Calculated properties

Within RPBE on r²SCAN geometries, Na solute in NiAl (nickel monoaluminide) in Pm3̄m (rich limits set by the pure elements or spontaneous vacancies, ignoring other compounds) (remark: the same calculation in r2SCAN missed its lab check; this route is in doubt) is found to have an equilibrium activation energy of diffusion by Ni vacancies, from its most stable site (Ni-rich) of 5.07 eV, an equilibrium activation energy of diffusion by Al vacancies, from its most stable site (Ni-rich) of 2.44 eV, an equilibrium activation energy of diffusion by Ni vacancies, from its most stable site (Al-rich) of 2.37 eV and an equilibrium activation energy of diffusion by Al vacancies, from its most stable site (Al-rich) of 3.90 eV.